At the RPBE//r2SCAN+rVV10 level, the reaction H(surface) + HCl(g) → Cl(surface) + H2(g) on Si0.5Ge0.5(100)-(2×1), with one H on each dimer atom, after replacing 1.6 H per nm² by Cl (1.23 nm² cell) (remark: r2SCAN+rVV10 missed its lab check on metals; one random arrangement of the alloy) shows an avg. reaction energy, zero to current coverage of -0.66 eV and a ΔEr averaged over the coverage interval starting at 0.8 nm⁻² and ending at this coverage of -0.66 eV.
According to RPBE//r2SCAN+rVV10, the reaction 1/2 Cl2(g) → Cl(surface) on initially bare Pt(110), after adsorbing 6.9 Cl per nm² (0.87 nm² cell) (remark: r2SCAN+rVV10 missed its lab check; its electronic state is in doubt; r2SCAN+rVV10's magnetism here may be an artefact) has an avg. reaction energy, zero to current coverage of -1.31 eV and a ΔEr averaged over the coverage interval starting at 4.6 nm⁻² and ending at this coverage of -0.80 eV.